## KFeSi2O6 (space group P1)
r²SCAN+U results
ΔEf: -2.6 eV per atom